Calculated properties

B1 Fe1 Ga1 in P6̄m2, No. 187 by r²SCAN → magnetic moment per atom 0.00 μB/atom
P5 Sc1 Ti4 in P6₃/mmc, No. 194 by r2SCAN+rVV10 → magnetic moment per atom 0.00 μB/atom
Fe1 Pb2 Sb1 in P2₁/m, No. 11 by r2SCAN+rVV10 → magnetic moment per atom 0.00 μB/atom
Ag3 Si1 Zr1 in P2₁/m, No. 11 by r²SCAN → magnetic moment per atom 0.00 μB/atom
Cu₃Sb (tricopper antimonide) in Fm3̄m, No. 225 by r2SCAN+rVV10 → magnetic moment per atom 0.00 μB/atom
Ac1 Te2 Tl1 in Fm3̄m, No. 225 by r2SCAN+rVV10 → magnetic moment per atom 0.00 μB/atom
pseudowollastonite-type barium germanate by HSE06 → magnetic moment per atom 0.00 μB/atom
Cr1 Cu1 Fe1 Pt1 W4 in Pbcm, No. 57 by r²SCAN (remark: the magnetic order is undecided) → magnetic moment per atom 0.14 μB/atom